Task: estimate the DFT-PBEsol result for an ultrathin sheet of Pd1 Pt1 S2 Se2 (+1.5% uniaxial strain along a shortest lattice vector).
Answer: lowest optical-branch frequency at the BZ center (negative for an imaginary mode) 92.96 cm-1

Task: estimate the PET-OMat-S+D3(BJ) (machine-learned potential) result for InGaAlP3 (indium gallium aluminum phosphide) [Cm].
Answer: lowest optical-branch frequency at the BZ center (negative for an imaginary mode) 51.51 cm-1

Q: What does DFT-PBE give for ordered Mg0.5Zn0.5O [P3m1] (-2% biaxial strain in the (10-10) plane)?
A: The lowest optical-branch frequency at the BZ center (negative for an imaginary mode) is 126.2 cm-1, the average ε_∞ is 3.752 and the mean long-wavelength refractive index is 1.937.

Task: estimate the Stillinger-Weber (force field) result for a sheet of WS2 (-0.8% biaxial strain in its plane).
Answer: lowest optical-branch frequency at the BZ center (negative for an imaginary mode) 277.3 cm-1

Q: What does MACE-MPA-0 (machine-learned potential) give for ordered TiGa0.5Al0.5 [P4/mmm]?
A: The lowest optical-branch frequency at the BZ center (negative for an imaginary mode) is 142.7 cm-1.

Task: estimate the PET-MAD-S 1.6 (machine-learned potential) result for HfZr [P-6m2] (+2% biaxial strain in the (0001) plane).
Answer: lowest optical-branch frequency at the BZ center (negative for an imaginary mode) 92.75 cm-1

Task: estimate the WC result for ordered Cd0.5Zn0.5Te [R3m].
Answer: lowest optical-branch frequency at the BZ center (negative for an imaginary mode) 27.21 cm-1

Task: estimate the PET-MAD-S 1.6 (machine-learned potential) result for C1 N4 Ta2 Zr3 [I4/mmm].
Answer: lowest optical-branch frequency at the BZ center (negative for an imaginary mode) 21.34 cm-1

Q: What does MACE-MPA-0 (machine-learned potential) give for Pb2FeBiO6 [Fm-3m] (remark: not the ground state)?
A: The lowest optical-branch frequency at the BZ center (negative for an imaginary mode) is -189.5 cm-1.

Q: What does DFT (LDA) give for wurtzite InAs [P63mc]?
A: The lowest optical-branch frequency at the BZ center (negative for an imaginary mode) is 38.55 cm-1.

Q: What does revPBE give for ordered Ge0.5Si0.5O2 [Cmmm] (on the lattice of TiSiO4)?
A: The lowest optical-branch frequency at the BZ center (negative for an imaginary mode) is 164.2 cm-1.

Task: estimate the DFT-r2SCAN result for ordered Sn0.5GeSi1.5N4 [Pm] (+1.2% biaxial strain in the (010) plane).
Answer: lowest optical-branch frequency at the BZ center (negative for an imaginary mode) 93.50 cm-1, average ε_∞ 4.619 and mean long-wavelength refractive index 2.149